Ca$_3$BaSe$_4$ (P4/mmm, tetragonal) by rev-vdW-DF2 => effective mass of electrons 0.36 m₀
In2AlPSb2 (I-4m2) by r2SCAN+D4 => effective mass of electrons 0.07 m₀
ZrHf$_2$S$_3$Se$_3$ (P31m, trigonal) by HSEsol+SOC => effective mass of electrons 0.55 m₀
Al$_2$Ga$_2$BAs$_5$ (R3m, rhombohedral) by WC (remark: doubtful: the gap is so narrow that the bands may be inverted) => effective mass of electrons 0.06 m₀
iridium triiodide (C2/m, monoclinic) by rVV10 (remark: doubtful) => effective mass of electrons 0.74 m₀
GeBiTe3 (P-31m), sheet, 1 layer by r2SCAN+D3(BJ)-ATM => effective mass of electrons 0.13 m₀
MoWSSe$_3$ (Pm, monoclinic), 2D sheet, 1 ML by r2SCAN+D3(BJ) => effective mass of electrons 0.43 m₀
Ni$_3$Cs$_2$Te$_4$ (Fmmm, orthorhombic) by TM => effective mass of electrons 0.78 m₀
Sr2SnTe3 (C2/c) by PBEsol => effective mass of electrons 0.19 m₀
TiCsTeSe (Cc, monoclinic) by PBEsol (remark: doubtful: the gap is so narrow that the bands may be inverted) => effective mass of electrons 1.64 m₀
Ag$_3$NaRa$_2$Si$_2$S$_8$ (P2, monoclinic) by PBEsol => effective mass of electrons 0.24 m₀
Po2Bi2S (R-3m), sheet, 2 layers by r2SCAN+rVV10 => effective mass of electrons 0.06 m₀